## L12 HfIr3, neutral interstitial O atom, 32-atom supercell
LDA results
average DOS within approximately ±0.4 eV of the Fermi level: 0.661 states/eV per atom

## rutile-type O2Ru
optB88-vdW results
average DOS within approximately ±0.4 eV of the Fermi level: 0.620 states/eV per atom

## Hf2S (space group P63/mmc), neutral Hf vacancy, 24-atom supercell
WC results
remark: doubtful
average DOS within approximately ±0.4 eV of the Fermi level: 0.516 states/eV per atom

## HfTaNbC3 (space group Imm2), N substituting for C (site 2 of 3), 16.7% N
optB88-vdW results
average DOS within approximately ±0.4 eV of the Fermi level: 0.272 states/eV per atom

## Si4TaTi (space group Amm2)
PBE results
average DOS within approximately ±0.4 eV of the Fermi level: 0.406 states/eV per atom

## NbMoS2Se2 (space group P-6m2), neutral Mo-on-Nb antisite, 24-atom cell
optB88-vdW results
average DOS within approximately ±0.4 eV of the Fermi level: 0.452 states/eV per atom

## NiSi2 (space group I4/mcm), neutral Ni-on-Si antisite, (001)-oriented, in-plane biaxial strain of +0.8%, supercell size 24 atoms
PBEsol results
average DOS within approximately ±0.4 eV of the Fermi level: 0.332 states/eV per atom

## Mo2NbS8W (space group P1)
r2SCAN+D3(BJ)-ATM results
remark: doubtful
average DOS within approximately ±0.4 eV of the Fermi level: 0.229 states/eV per atom